Simulation summary

Within r²SCAN, Ni2Cu2Al (I4/mmm, tetragonal) (ε_biax = +2% in the (001) plane) is found to have an ε⊥ (normal to the (001) plane) of -3.196 %.
VPd3 (Pm-3m) (+2.4% biaxial strain in the (111) plane) was studied in MEAM (force field) (remark: not the ground state; without LO-TO splitting), where its highest phonon wavenumber at q = 0 (without LO–TO splitting) equals 264 cm^-1.
Mg2PbS3 (P-3m1, trigonal) (ε_biax = -1% in the (0001) plane) was studied in GGA-PBEsol, where its softest optical mode frequency at q = 0 (negative if unstable) equals 74.95 cm^-1, its κl,avg (300 K) equals 2.753 W/m-K, its lattice thermal conductivity perpendicular to the c axis at room temperature equals 2.869 W/m-K, its c-axis κ_lat at room temperature equals 2.522 W/m-K and its average lattice thermal conductivity of the isotopically pure crystal at room temperature equals 2.773 W/m-K.
Within PET-OMAD-S (machine-learned potential), alpha-Ti (P63/mmc, hexagonal) (strained +3.6% in shear between [0001] and [11-20]) is found to have a strain energy of 2.313 meV/atom and a τ_shear of 1.171 GPa.
Within GGA-PBEsol, ZrRhPtAu (Pmmm, orthorhombic) is found to have a θD from elastic constants of 346.5 K.
Within r²SCAN, SrCaAuAl (Amm2, orthorhombic) is found to have an atomic volume of 29.3 A^3/atom.
Al2Ga2N3P (Cm, monoclinic) was studied in PET-MAD-S 1.6 (machine-learned potential), where its bulk modulus B equals 158 GPa.
ordered Na0.5K0.5H (R3m, rhombohedral) was studied in r²SCAN, where its heat of formation equals -0.20 eV atom⁻¹.